DFT results

1. ZrSiC2 (R3m, rhombohedral), (11-20) slab, 9.9 Å film: PBEsol ionization energy 3.65 eV
2. CdO (Fm-3m, cubic), (001) slab, 9.4 Å film: HSE06 calculated smallest direct gap 2.382 eV; vs expt.: CdO (Fm-3m): smallest direct gap 2.29 eV (polycrystal, optical, degenerate n-type, annealed at 1000 C, Burstein shifted, photocurrent spectroscopy)
3. MnP2O6 (P-31m, trigonal), neutral O-site vacancy, 27-atom cell: PBEsol largest shift of a host atom 0.173 Å
4. ordered Ga0.6Al0.4As (Imm2, orthorhombic), (100) slab, 6.1 Å film: PBE electron affinity 4.80 eV